When Sb on the Ge site (next to 2 Ge and 2 Sn) in Ge5Si2Sn5 [Pm] (substituted fraction x = 1/10) is calculated with HSE, the density of states within about 0.4 eV of the Fermi level is 0.161 states/eV per atom. We ran HSE on Eu on the La site (site 1 of 2) in alpha-La2O9W2 (substituted fraction x = 1/4) (remark: doubtful) and found that its theoretical widest gap near the Fermi level is 2.326 eV. When a (010)-oriented surface of CaF6Mn [C2/m] (8.6-Å-thick slab) is calculated with HSE, the theoretical band gap is 3.6 eV. When SnSSe [Pccm] is calculated with rVV10, the energy of formation is -0.3 eV per atom. We ran GGA-PBEsol on MoNi2 [I4/mmm] and found that its bulk modulus is 247 GPa. We ran HSE on Mo2Nb2TaW4 [C2/m] (remark: doubtful: it includes the strain energy of another functional's geometry) and found that its energy of formation is -0.1 eV per atom. We ran HSE on a (10-10)-oriented surface of PdPt2Sn6 [P-3m1] (7.9-Å-thick slab) (remark: doubtful) and found that its density of states within about 0.2 eV of the Fermi level is 0.460 states/eV per atom. We ran HSE on a (100)-oriented surface of Ga4LaSc2 [Immm] (8.1-Å-thick slab) and found that its work function is 3.7 eV.